{"formula": "GeNiSn₂Sr", "sg": "I4mm", "xc": "r²SCAN+rVV10", "average volume per atom [Å³/atom]": 22.3}
{"formula": "ordered Ba₀.₅Ca₀.₅As", "sg": "P6̄m2", "xc": "optB88-vdW", "incompressibility [GPa]": 41}
{"formula": "NZnZr₃", "sg": "Pmmm", "xc": "GGA-PBEsol", "density of states within about 0.2 eV of the Fermi energy [states/eV per atom]": 0.627, "Drude ħω_p (rms average over x, y and z) [eV]": 3.643, "mean ρ0 × λ over crystal directions [10⁻¹⁶ Ω m²]": 14.54}
{"formula": "ordered Ba₀.₅Sr₀.₅Te", "sg": "R3̄m", "xc": "SG4", "remark": "without LO-TO splitting", "ω_max(Γ) [1/cm]": 134}
{"formula": "Cd₅S₅SnTe", "sg": "P3m1", "xc": "HSE", "modulus of rigidity (Hill average) [GPa]": 8.73, "Hill-averaged Young's modulus [GPa]": 25.13, "c11 [GPa]": 91.20, "c12 [GPa]": 62.65, "c13 [GPa]": 45.25, "c33 [GPa]": 129.2}
{"formula": "CGe₂", "sg": "Imm2", "xc": "r²SCAN", "mass per unit volume [g/cm^3]": 5.797, "mean distance to the closest neighbouring atom [Å]": 2.065, "lattice parameter a [Å]": 3.469, "lattice constant b [Å]": 10.48, "c lattice constant [Å]": 4.957, "mean bond length between the C site and its 4 nearest neighbours [Å]": 2.042}
{"formula": "F₆InPd₂Tl", "sg": "Fm3̄m", "xc": "MS0", "average volume per atom [Å³/atom]": 15.8}
{"formula": "ω-niobium metal", "sg": "P6/mmm", "xc": "DFT-LDA", "density of states within about 0.2 eV of the Fermi energy [states/eV per atom]": 0.890, "average Fermi velocity [10⁵ m/s]": 4.589}
{"formula": "ordered SbSeBr₀.₂₅Cl₀.₇₅", "sg": "P3m1", "case": "-3.6% [11̄00] uniaxial strain, lateral dimensions fixed", "xc": "r²SCAN+D3(BJ)", "lowest ω_opt(Γ) (< 0 if imaginary) [1/cm]": 36.84}
{"formula": "Mo₃TaTi₂", "sg": "P3m1", "xc": "r²SCAN+D3(BJ)+SOC", "density of states within about 0.2 eV of the Fermi energy [states/eV per atom]": 1.035}
{"formula": "Cu₂SbSn", "sg": "R3m", "xc": "GGA-PBEsol", "intrinsic resistivity at 300 K [μΩ cm]": 15.3}
{"formula": "B2 YZn", "sg": "Pm3̄m", "xc": "PET-OMAD-S (machine-learned potential)", "remark": "without LO-TO splitting", "ω_max(Γ) [1/cm]": 148}
{"formula": "AsAuGe", "sg": "R3m", "xc": "HLE16", "remark": "doubtful", "mean high-frequency relative permittivity": 10.29, "static refractive index n(0) averaged over directions": 3.207}
{"formula": "AlLuO₇Si₂", "sg": "C2", "xc": "r²SCAN+rVV10", "formation energy from the elements [eV/atom]": -3.35}
{"formula": "Na₂Se₃Ti", "sg": "Imm2", "case": "at the lattice parameters of Ag₂TiSe₃", "xc": "PBE0+SOC", "calculated direct band gap [eV]": 3.452}
{"formula": "RbMgCl3", "sg": "Pm-3m", "case": "-0.5% biaxial strain in the (110) plane", "xc": "HSE", "remark": "without LO-TO splitting", "ω_max(Γ) [1/cm]": 260}